First-principles data

| Formula | Case | Theory | Remark | Thermodynamic threshold (T = 0 K) [eV] |
|---|---|---|---|---|
| the gas-phase dissociative ionization e⁻ + PH2(iPr) → PH2 + iPr⁺ + 2 e⁻ | - | ωB97M-V//ωB97X-D3(BJ) | not checked against measurements | 10.08 |
| the gas-phase dissociative ionization e⁻ + Sn(SH) → Sn⁺ + SH + 2 e⁻ | - | r2SCAN-D4//ωB97X-D3(BJ) | not checked against measurements | 10.30 |
| gas-phase dissociative electron attachment e⁻ + HfCl(OEt) → HfCl + OEt⁻ | - | PBE0-D3(BJ)//ωB97X-D3(BJ) | not checked against measurements; the spin-orbit correction may lower a closed shell slightly too much | 3.70 |
| process SiF$_{2}$Cl(g) + e⁻ → SiFCl(g) + F⁺(g) + 2e⁻ | - | PBE0-D3(BJ)//ωB97X-D3(BJ) | not checked against measurements | 22.02 |
| the gas-phase dissociative electron attachment e⁻ + ZrCl2(OH)2 → ZrCl(OH)2⁻ + Cl | - | ωB97M-V//ωB97X-D3(BJ) | not checked against measurements | 4.45 |
| e + CoCl$_{2}$(NH$_{3}$) → Cl + CoCl(NH$_{3}$)+ + 2e (dissociative ionization, gas phase) | - | CCSD(T)//ωB97X-D3(BJ) | not checked against measurements | 11.06 |
| gas-phase ion-pair formation e⁻ + Ti(NMe2)4 → Ti(NMe2)3⁺ + NMe2⁻ + e⁻ | - | ωB97M-V//ωB97X-D3(BJ) | not checked against measurements | 8.54 |
| gas-phase ion-pair formation e⁻ + Ir(MeCp)(chd) → Ir(chd)⁺ + MeCp⁻ + e⁻ | chd: 1,3-cyclohexadiene | r2SCAN-D4//ωB97X-D3(BJ) | not checked against measurements | 9.84 |
| the gas-phase dissociative electron attachment e⁻ + (CH2SiH3)2 → SiH3CH2CH2SiH2⁻ + H | parent molecule: 1,4-disilabutane | B2GP-PLYP-D3(BJ)//ωB97X-D3(BJ) | not checked against measurements | 2.56 |
| electron-induced cleavage of a free SnF$_{4}$(PH$_{3}$) molecule into neutral SnF$_{4}$, the PH$_{3}$⁺ fragment ion and 2 outgoing electrons | - | PBE0-D3(BJ)//ωB97X-D3(BJ) | not checked against measurements | 10.33 |
| process MoCl(NH$_{2}$)(g) + e⁻ → Mo(NH$_{2}$)(g) + Cl⁺(g) + 2e⁻ | - | B2GP-PLYP-D3(BJ)//ωB97X-D3(BJ) | not checked against measurements; a structure keeps a stray imaginary mode | 17.38 |
| gas-phase ion-pair formation e⁻ + AlMeI2 → AlMeI⁺ + I⁻ + e⁻ | - | PBE0-D3(BJ)//ωB97X-D3(BJ) | not checked against measurements | 7.29 |
| electron-impact ion-pair formation from gas-phase HfH$_{3}$(SH) giving HfH$_{2}$(SH)⁺ and H⁻ | - | B2GP-PLYP-D3(BJ)//ωB97X-D3(BJ) | not checked against measurements | 9.88 |
| the gas-phase ion-pair formation e⁻ + InMe(OH2) → In(OH2)⁺ + CH3⁻ + e⁻ | - | ωB97M-V//ωB97X-D3(BJ) | not checked against measurements | 7.30 |
| the gas-phase dissociative electron attachment e⁻ + SiH2(NMe2)2 → SiH(NMe2)2⁻ + H | - | B2GP-PLYP-D3(BJ)//ωB97X-D3(BJ) | not checked against measurements | 2.91 |
| the gas-phase dissociative electron attachment e⁻ + GeMe2(OH)2 → GeMe(OH)2⁻ + CH3 | - | PBE0-D3(BJ)//ωB97X-D3(BJ) | not checked against measurements | 1.59 |
| gas-phase dissociative electron attachment e⁻ + InCpMe2 → InCpMe⁻ (rearranged) + CH3 | - | B2GP-PLYP-D3(BJ)//ωB97X-D3(BJ) | not checked against measurements | 0.62 |
| the gas-phase dissociative electron attachment e⁻ + AlHEt → AlH⁻ + C2H5 | - | PBE0-D3(BJ)//ωB97X-D3(BJ) | not checked against measurements | 1.48 |
| the gas-phase dissociative ionization e⁻ + SiHF2I → SiF2I + H⁺ + 2 e⁻ | - | CCSD(T)//ωB97X-D3(BJ) | not checked against measurements | 17.59 |
| gas-phase dissociative electron attachment e⁻ + GeCl3(StBu) → GeCl2(StBu) + Cl⁻ | - | PBE0-D3(BJ)//ωB97X-D3(BJ) | not checked against measurements | 0.19 |
| gas-phase DEA reaction AlBrI + e⁻ → AlI⁻ + Br | - | PBE0-D3(BJ)//ωB97X-D3(BJ) | not checked against measurements | 1.96 |
| the gas-phase dissociative ionization e⁻ + Sn(iPr)(NMe2)3 → Sn(iPr)(NMe2)2 + NMe2⁺ + 2 e⁻ | - | PBE0-D3(BJ)//ωB97X-D3(BJ) | not checked against measurements; a ground state's spin is unsure; the ion is taken intact, though it has a lower isomer | 11.01 |
| ionizing collision of an electron with a free RuF(NH2) molecule producing Ru(NH2) + F⁺ + 2e | - | ωB97M-V//ωB97X-D3(BJ) | not checked against measurements | 22.37 |
| the gas-phase dissociative ionization e⁻ + NiH(acac) → NiH⁺ + acac + 2 e⁻ | acac: acetylacetonato | r2SCAN-D4//ωB97X-D3(BJ) | not checked against measurements | 12.39 |